DFT results

Q: What does r2SCAN give for YPd5Al4 (space group P4/mmm) (on the lattice of ScPd5Al4)?
A: The C44 is 79.28 GPa, the Poisson's ratio (Voigt–Reuss–Hill average) is 0.356, the polycrystalline P-wave velocity is 5.530 km s⁻¹, the v_t (polycrystal) is 2.613 km s⁻¹ and the θ_D^el is 355.7 K.

Task: estimate the PET-OMat-S+D3(BJ) (machine-learned potential) result for tetragonal ordered Mg0.4Hg0.2Zn0.4Se (space group I-4m2, tetragonal).
Answer: C44 25.29 GPa, Poisson's ratio (Voigt–Reuss–Hill average) 0.349, polycrystalline P-wave velocity 3.920 km s⁻¹, v_t (polycrystal) 1.889 km s⁻¹ and θ_D^el 215.5 K

Q: What does MACE-MPA-0 (machine-learned potential) give for tetragonal Y6Co4AgAu (space group I4/mmm, tetragonal)?
A: The C44 is 31.30 GPa, the Poisson's ratio (Voigt–Reuss–Hill average) is 0.306, the polycrystalline P-wave velocity is 4.145 km s⁻¹, the v_t (polycrystal) is 2.192 km s⁻¹ and the θ_D^el is 266.1 K.

Q: What does r2SCAN give for tetragonal ordered CsEuAs0.5Sb0.5 (space group P4mm, tetragonal)?
A: The C44 is 4.94 GPa, the maximum local spin moment is 6.585 Bohr magnetons, the Poisson's ratio (Voigt–Reuss–Hill average) is 0.300, the polycrystalline P-wave velocity is 2.383 km s⁻¹, the v_t (polycrystal) is 1.273 km s⁻¹ and the θ_D^el is 120.9 K.

Task: estimate the PET-OMAD-S (machine-learned potential) result for trigonal Nb3Si5C8 (space group P3m1, trigonal).
Answer: C44 29.31 GPa, Poisson's ratio (Voigt–Reuss–Hill average) 0.344, polycrystalline P-wave velocity 7.974 km s⁻¹, v_t (polycrystal) 3.892 km s⁻¹ and θ_D^el 572.7 K

Q: What does PET-OMat-S (machine-learned potential) give for HfWN (space group P4/nmm)?
A: The C44 is 115.9 GPa, the Poisson's ratio (Voigt–Reuss–Hill average) is 0.281, the polycrystalline P-wave velocity is 5.293 km s⁻¹, the v_t (polycrystal) is 2.919 km s⁻¹ and the θ_D^el is 407.8 K.

Task: estimate the PBEsol result for hexagonal Li2NbVS4 (space group P-6m2, hexagonal) (on the lattice of Li2NbVSe4).
Answer: C44 22.88 GPa, Poisson's ratio (Voigt–Reuss–Hill average) 0.167, polycrystalline P-wave velocity 5.156 km s⁻¹, v_t (polycrystal) 3.261 km s⁻¹ and θ_D^el 415.1 K

Q: What does PET-MAD-S 1.6 (machine-learned potential) give for tetragonal CdSnMg2Te4 (space group I-4, tetragonal)?
A: The C44 is 1.73 GPa, the Poisson's ratio (Voigt–Reuss–Hill average) is 0.446, the polycrystalline P-wave velocity is 2.963 km s⁻¹, the v_t (polycrystal) is 0.923 km s⁻¹ and the θ_D^el is 94.00 K.

Task: estimate the PET-OMat-S (machine-learned potential) result for tetragonal Ag7Pd2 (space group I4/mmm, tetragonal).
Answer: C44 47.14 GPa, Poisson's ratio (Voigt–Reuss–Hill average) 0.368, polycrystalline P-wave velocity 3.670 km s⁻¹, v_t (polycrystal) 1.678 km s⁻¹ and θ_D^el 218.2 K

Q: What does PET-OMat-S (machine-learned potential) give for LuCo2Ga2 (space group I4/mmm)?
A: The C44 is 39.57 GPa, the Poisson's ratio (Voigt–Reuss–Hill average) is 0.342, the polycrystalline P-wave velocity is 4.334 km s⁻¹, the v_t (polycrystal) is 2.123 km s⁻¹ and the θ_D^el is 282.7 K.

Task: estimate the PET-MAD-S 1.6 (machine-learned potential) result for Cu3Al3SiSe8 (space group P-4).
Answer: C44 40.51 GPa, Poisson's ratio (Voigt–Reuss–Hill average) 0.288, polycrystalline P-wave velocity 4.482 km s⁻¹, v_t (polycrystal) 2.446 km s⁻¹ and θ_D^el 288.3 K

Task: estimate the MACE-MPA-0 (machine-learned potential) result for rhombohedral Mo3Ru2Cu3 (space group R32, rhombohedral).
Answer: C44 80.69 GPa, Poisson's ratio (Voigt–Reuss–Hill average) 0.386, polycrystalline P-wave velocity 5.644 km s⁻¹, v_t (polycrystal) 2.431 km s⁻¹ and θ_D^el 338.4 K

Task: estimate the MACE-MPA-0 (machine-learned potential) result for hexagonal Zr2AlO (space group P6_3/mmc, hexagonal) (on the lattice of Ti2AlO).
Answer: C44 153.9 GPa, Poisson's ratio (Voigt–Reuss–Hill average) 0.421, polycrystalline P-wave velocity 7.068 km s⁻¹, v_t (polycrystal) 2.610 km s⁻¹ and θ_D^el 376.1 K

Q: What does PET-MAD-S 1.6 (machine-learned potential) give for trigonal ordered Mg2SnS1.5Te1.5 (space group P3m1, trigonal)?
A: The C44 is 33.10 GPa, the Poisson's ratio (Voigt–Reuss–Hill average) is 0.267, the polycrystalline P-wave velocity is 4.479 km s⁻¹, the v_t (polycrystal) is 2.526 km s⁻¹ and the θ_D^el is 290.6 K.

Q: What does PET-OMAD-S (machine-learned potential) give for trigonal W3Si5C8 (space group P3m1, trigonal)?
A: The C44 is 68.31 GPa, the Poisson's ratio (Voigt–Reuss–Hill average) is 0.310, the polycrystalline P-wave velocity is 6.962 km s⁻¹, the v_t (polycrystal) is 3.655 km s⁻¹ and the θ_D^el is 543.6 K.

Q: What does PET-OMAD-S (machine-learned potential) give for rhombohedral ordered Mg0.4Cd0.6S0.6Te0.4 (space group R3m, rhombohedral)?
A: The C44 is 12.46 GPa, the Poisson's ratio (Voigt–Reuss–Hill average) is 0.357, the polycrystalline P-wave velocity is 3.912 km s⁻¹, the v_t (polycrystal) is 1.843 km s⁻¹ and the θ_D^el is 204.4 K.

Q: What does PET-OMAD-S (machine-learned potential) give for rhombohedral ordered In0.8Ga0.2As0.8Sb0.2 (space group R3m, rhombohedral)?
A: The C44 is 22.48 GPa, the Poisson's ratio (Voigt–Reuss–Hill average) is 0.287, the empirically estimated Vickers hardness is 3.936 GPa, the polycrystalline P-wave velocity is 3.958 km s⁻¹, the v_t (polycrystal) is 2.162 km s⁻¹ and the θ_D^el is 235.6 K.

Q: What does MACE-MPA-0 (machine-learned potential) give for Sc2Zn (space group I4/mmm)?
A: The C44 is 52.74 GPa, the Poisson's ratio (Voigt–Reuss–Hill average) is 0.258, the polycrystalline P-wave velocity is 4.688 km s⁻¹, the v_t (polycrystal) is 2.678 km s⁻¹ and the θ_D^el is 321.0 K.

Q: What does CHGNet 0.3.0 (machine-learned potential) give for trigonal LiCuVF6 (space group P312, trigonal)?
A: The C44 is 31.45 GPa, the Poisson's ratio (Voigt–Reuss–Hill average) is 0.382, the polycrystalline P-wave velocity is 5.080 km s⁻¹, the v_t (polycrystal) is 2.222 km s⁻¹ and the θ_D^el is 335.3 K.

Q: What does PET-OMat-S (machine-learned potential) give for Y2Rh5P2 (space group P4/mmm)?
A: The C44 is 88.81 GPa, the Poisson's ratio (Voigt–Reuss–Hill average) is 0.261, the polycrystalline P-wave velocity is 5.398 km s⁻¹, the v_t (polycrystal) is 3.070 km s⁻¹ and the θ_D^el is 400.6 K.

Task: estimate the PET-MAD-S 1.6 (machine-learned potential) result for rhombohedral Mo3Ru3Ga2 (space group R3m, rhombohedral).
Answer: C44 96.22 GPa, Poisson's ratio (Voigt–Reuss–Hill average) 0.319, polycrystalline P-wave velocity 6.011 km s⁻¹, v_t (polycrystal) 3.097 km s⁻¹ and θ_D^el 423.7 K

Task: estimate the PET-OMAD-S (machine-learned potential) result for rhombohedral BaMgAgGa (space group R3m, rhombohedral).
Answer: C44 7.34 GPa, Poisson's ratio (Voigt–Reuss–Hill average) 0.315, polycrystalline P-wave velocity 3.197 km s⁻¹, v_t (polycrystal) 1.663 km s⁻¹ and θ_D^el 183.4 K

Q: What does MACE-MPA-0 (machine-learned potential) give for tetragonal Sr3Ru2S7 (space group I4/mmm, tetragonal)?
A: The C44 is 17.46 GPa, the Poisson's ratio (Voigt–Reuss–Hill average) is 0.378, the polycrystalline P-wave velocity is 4.481 km s⁻¹, the v_t (polycrystal) is 1.986 km s⁻¹ and the θ_D^el is 239.1 K.

Q: What does HSE12s give for cubic NbMo (space group Pm-3m, cubic)?
A: The C44 is 34.01 GPa, the Poisson's ratio (Voigt–Reuss–Hill average) is 0.383, the polycrystalline P-wave velocity is 5.793 km s⁻¹, the v_t (polycrystal) is 2.526 km s⁻¹ and the θ_D^el is 334.3 K.
Experiment gives Nb0.5Mo0.5 (alloy, bcc, Im-3m) a Debye temperature of 380 K (calorimetric).

Q: What does PET-OMat-S (machine-learned potential) give for CoNi3Ge2 (space group P4mm)?
A: The C44 is 29.96 GPa, the Poisson's ratio (Voigt–Reuss–Hill average) is 0.383, the polycrystalline P-wave velocity is 5.134 km s⁻¹, the v_t (polycrystal) is 2.234 km s⁻¹ and the θ_D^el is 325.3 K.

Q: What does MACE-MPA-0 (machine-learned potential) give for rhombohedral BaGeS2O8 (space group R-3m, rhombohedral)?
A: The C44 is 6.99 GPa, the Poisson's ratio (Voigt–Reuss–Hill average) is 0.367, the polycrystalline P-wave velocity is 4.288 km s⁻¹, the v_t (polycrystal) is 1.968 km s⁻¹ and the θ_D^el is 276.9 K.

Task: estimate the MACE-MPA-0 (machine-learned potential) result for tetragonal Au4Zn (space group I4/mmm, tetragonal).
Answer: C44 28.47 GPa, Poisson's ratio (Voigt–Reuss–Hill average) 0.439, polycrystalline P-wave velocity 2.986 km s⁻¹, v_t (polycrystal) 0.982 km s⁻¹ and θ_D^el 128.4 K

Q: What does PBEsol give for GdCuO2 (space group R-3m)?
A: The C44 is 11.37 GPa, the maximum local spin moment is 6.759 Bohr magnetons and the Poisson's ratio (Voigt–Reuss–Hill average) is 0.384.

Task: estimate the SevenNet-l3i5 (machine-learned potential) result for rhombohedral Sr2AsI (space group R-3m, rhombohedral).
Answer: C44 13.05 GPa, Poisson's ratio (Voigt–Reuss–Hill average) 0.304, polycrystalline P-wave velocity 3.299 km s⁻¹, v_t (polycrystal) 1.751 km s⁻¹ and θ_D^el 175.4 K

Task: estimate the PET-OMAD-S (machine-learned potential) result for rhombohedral Rh3Cu2 (space group R-3m, rhombohedral).
Answer: C44 89.46 GPa, Poisson's ratio (Voigt–Reuss–Hill average) 0.289, polycrystalline P-wave velocity 5.783 km s⁻¹, v_t (polycrystal) 3.151 km s⁻¹ and θ_D^el 447.4 K

Q: What does HSE06 give for cubic HfZrRuCo (space group F-43m, cubic)?
A: The C44 is 84.04 GPa, the maximum local spin moment is 1.728 Bohr magnetons, the Poisson's ratio (Voigt–Reuss–Hill average) is 0.279, the polycrystalline P-wave velocity is 5.164 km s⁻¹, the v_t (polycrystal) is 2.859 km s⁻¹ and the θ_D^el is 369.2 K.

Task: estimate the PBEsol result for trigonal Ga2Al4N3P3 (space group P3m1, trigonal).
Answer: C44 47.43 GPa, Poisson's ratio (Voigt–Reuss–Hill average) 0.290, empirically estimated Vickers hardness 8.457 GPa, polycrystalline P-wave velocity 7.350 km s⁻¹, v_t (polycrystal) 3.995 km s⁻¹ and θ_D^el 537.1 K